Simulation summary

| formula | case | functional | remark | result |
|---|---|---|---|---|
| gaseous MnO2 | name: manganese dioxide | CCSD(T)//ωB97X-D3(BJ) | not checked against measurements | vertical detachment energy of the anion 2.81 eV |
| gaseous RuO3F | name: fluorotrioxoruthenium | B2GP-PLYP-D3(BJ)//ωB97X-D3(BJ) | not checked against measurements; the double hybrid and the other functionals disagree; spin-contaminated | vertical detachment energy of the anion 5.03 eV |
| gaseous CF3OCF=CF2 | name: perfluoro(methyl vinyl ether) | ωB97M-V//ωB97X-D3(BJ) | not checked against measurements; spin-contaminated | vertical detachment energy of the anion 2.33 eV |
| gaseous Sb(NMe2) | name: (dimethylamido)antimony | CCSD(T)//ωB97X-D3(BJ) | not checked against measurements | vertical detachment energy of the anion 1.06 eV |
| gaseous OsF3 | name: osmium trifluoride | ωB97M-V//ωB97X-D3(BJ) | not checked against measurements; includes a large, rough spin-orbit shift; not a one-electron transition, so may not be a spectrum's first strong band | vertical detachment energy of the anion 2.99 eV |
| gaseous AuF2 | name: gold difluoride | B2GP-PLYP-D3(BJ)//ωB97X-D3(BJ) | not checked against measurements | vertical detachment energy of the anion 4.66 eV |
| gaseous TaBr | name: tantalum monobromide | r2SCAN-D4//ωB97X-D3(BJ) | not checked against measurements | vertical detachment energy of the anion 1.46 eV |
| gaseous W(CO)(N2) | name: carbonyl(dinitrogen)tungsten | CCSD(T)//ωB97X-D3(BJ) | not checked against measurements | vertical detachment energy of the anion 1.72 eV |
| gaseous PbS2 | name: lead disulfide | ωB97M-V//ωB97X-D3(BJ) | not checked against measurements; spin-contaminated | vertical detachment energy of the anion 3.23 eV |
| gaseous WF6(SMe2) | name: (dimethyl sulfide)hexafluorotungsten | ωB97M-V//ωB97X-D3(BJ) | not checked against measurements; lacks the spin-orbit correction | anion vertical detachment energy (anion consists of loosely bound fragments) 3.89 eV |
| gaseous ZrF(NH2) | name: amidofluorozirconium | ωB97M-V//ωB97X-D3(BJ) | not checked against measurements | vertical detachment energy of the anion 0.86 eV |
| gaseous PtI3 | name: platinum triiodide | r2SCAN-D4//ωB97X-D3(BJ) | not checked against measurements; includes a large, rough spin-orbit shift; probably a little low, as the bonds to iodine come out too short | vertical detachment energy of the anion 3.51 eV |